Simulation summary

According to HSE06 on r2SCAN geometries, an H atom (of a hydroxyl; nearest O at 0.979 and 1.77 Å; its O has Ga at 2.02 Å (which has 5 O), In at 2.11 Å (5 O)) at interstitial H (charge -1; as a hydroxyl; nearest metals Ga at 2.4 Å, Ga at 2.5 Å, In at 2.6 Å, Ga at 3.0 Å and Ga at 3.1 Å) in a-In-Ga-O (cation ratio In:Ga = 1:5) (remark: such values missed their lab check, which had only other elements; a learned potential made the glass; metals trap two of the electrons, and in HSE06 such forms are almost never as stable as charge +1) has a nuclear quadrupole coupling constant C_Q of ²H of 0.247 MHz and an asymmetry ηQ of the quadrupole coupling tensor of 0.09.